DFT results

According to r2SCAN meta-GGA, SrB2F8 in C2/m has a lattice constant a of 11.89 Å, a cell length b of 4.893 Å and a cell parameter along the c axis of 4.645 Å.
At the HSE06 hybrid DFT level, Al substituting for Ge (next to 2 Si and 2 Sn) in Sn3Ge2Si7 in Pm (1 in 4) (remark: doubtful: it includes the strain energy of another functional's geometry) shows a ΔE_sub of 0.6 eV.
According to MACE-MPA-0 (machine-learned potential), Co3Pd2 in P3m1 has an elastic stiffness c44 of 59.51 GPa and a ν_VRH of 0.316.
At the r2SCAN meta-GGA level, a neutral native cesium interstitial in CsN2V in Fd-3m, No. 227 (32-atom cell) shows a largest displacement of a host atom of 1.113 Å.
According to DFT (PBEsol), the (110) facet of Al2CuNi in P4/mmm, No. 123 (4.1 Å film) has a surface energy of 1.5 J/m2.
At the SevenNet-l3i5 (machine-learned potential) level, the (110) facet of BiNiSn6 in C2/m, No. 12 (17.1 Å film) shows a surface energy of 0.4 J/m2.
According to r2SCAN meta-GGA, a neutral aluminum-on-boron antisite in AlBGa4P6 in P3m1, No. 156 (48-atom cell, from the pure elements) has an E_f of -2.2 eV.
According to r2SCAN meta-GGA, the (001) surface of TaSi in P213 (7.5 Å film) has a near-Fermi-level density of states (DOS, window half-width ≈ 0.2 eV) of 0.445 states/eV per atom.
According to r2SCAN+D3(BJ), a neutral carbon-site vacancy (site 1 of 3) in C6NbTi5 in P-3m1, No. 164 (48-atom cell, from the pure elements) (remark: doubtful: it includes the strain energy of another functional's geometry) has an E_f of 1.4 eV.
According to DFT (PBEsol), the (010) facet of Cs3F6Ir in C2/m, No. 12 (12.8 Å film) has a conduction band minimum below the vacuum level of 1.4 eV.
According to r2SCAN+rVV10, the (001) facet of IrNi2 in I4/mmm, No. 139 (20.6 Å film) (remark: doubtful: it includes the strain energy of another functional's geometry) has a surface energy of 2.7 J/m2.
According to PBEsol+U, Ho2O2Sb in I4/mmm, No. 139 has a net magnetic moment μ of 1.6 μB/atom.
According to SG4, a thin film exposing the (001) face of Ag3Au4In2 (about 8 Å thick (on the ordered crystal's own axes), with Ni for the outermost Ag) has a work function φ of 4.3 eV.
At the r2SCAN+D3(BJ)-ATM+SOC level, the (10-10) facet of As2La2Pt in P63/mmc, No. 194 (3.8 Å film) shows an ionization potential (IP) of 2.8 eV.
According to rVV10, Nb3PtS8 in P-3m1, No. 164 has a K0 of 41 GPa.
According to PET-MAD-S 1.6+D3(BJ) (machine-learned potential), a neutral silver-site vacancy in Ag3NaS2 in Fd-3m, No. 227 (24-atom cell, from the pure elements) has an E_f of 0.6 eV.
At the DFT-LDA level, Ni2CuS6 in C2/m shows a theoretical VBM–CBM gap of 0.0 eV.
At the r2SCAN meta-GGA level, Pt substituting for Au in CoAuSn6 in R-3 (1 in 4) shows a lattice constant a of 6.361 Å, a cell parameter along the c axis of 16.33 Å, a mean dopant–neighbour distance over the 6 closest atoms of 2.717 Å and an atomic volume change ΔΩ/Ω0 of -0.472 %.
At the HSE06+D3(BJ) level, a neutral arsenic-site vacancy (site 4 of 4) in As2OS2 in P1, No. 1 (30-atom cell, from the pure elements) (remark: doubtful: it includes the strain energy of another functional's geometry) shows an E_f of 1.8 eV.
At the DFT (PBEsol) level, BaPdS2 in Cmcm, No. 63 shows a formation energy of -1.3 eV atom⁻¹.
According to MS0, the (001) surface of PdAgO2 in P2/m (19.6 Å film) has a work function φ of 5.4 eV.
According to PET-OMat-S (machine-learned potential), CuMnNi2 in I4/mmm, No. 139 has an average volume per atom of 11 A^3/atom.
According to r2SCAN meta-GGA, a neutral indium-on-arsenic antisite (next to 4 Al) in Al3As6Ga2In in Pmm2, No. 25 (24-atom cell) has a theoretical E_LUMO − E_HOMO of 0.000 eV.
At the DFT-LDA level, the (001) surface of orthorhombic PtSi in Pnma (8.9 Å film) shows a near-Fermi-level density of states (DOS, window half-width ≈ 0.2 eV) of 0.385 states/eV per atom.
At the DFT-LDA level, Mo2S3Se5Ta2 in P3m1, No. 156 shows a near-Fermi-level density of states (DOS, window half-width ≈ 0.4 eV) of 0.380 states/eV per atom.
At the r2SCAN meta-GGA level, a phosphorus dopant on a carbon site (site 1 of 2) in ordered Ge0.5Si5.5C in R3m, No. 160 (1 in 6) shows a near-Fermi-level density of states (DOS, window half-width ≈ 0.4 eV) of 0.107 states/eV per atom.
According to r2SCAN+SOC, a neutral scandium-site vacancy in B6HfSc2 in P6/mmm, No. 191 (27-atom cell, from the pure elements) has an E_f of 5.3 eV.
According to rVV10, a sheet of CdI2-type SiS2 in P-3m1 (3 layers) has a cleaving energy of 0.4 J/m2.
According to r2SCAN meta-GGA, Cu3In2 in P-3m1, No. 164 has a lattice constant a of 4.228 Å, a cell parameter along the c axis of 5.365 Å, a crystal density of 8.404 g/cm3, an average distance from each atom to its closest neighbor of 2.562 Å and a min. internuclear distance of 2.549 Å.
According to DFT (PBEsol), a (110) film of SrLaAgIn (about 8 Å thick, with Al for the outermost In) has a near-Fermi-level density of states (DOS, window half-width ≈ 0.2 eV) of 0.817 states/eV per atom.
At the HSE06 hybrid DFT level, BRbS2 in R-3c, No. 167 shows a theoretical Eg^dir of 3.887 eV.
At the HISS level, the (110) surface of RuFe2Al3 in P4/mmm (6.2 Å film) (remark: doubtful: the cells may be in different spin or electronic states, so their differences needn't come from the stated change) shows a near-Fermi-level density of states (DOS, window half-width ≈ 0.2 eV) of 0.216 states/eV per atom, a DOS spin polarization near EF of 42.21 % and a largest single-site spin moment (m_max) of 2.651 Bohr magnetons.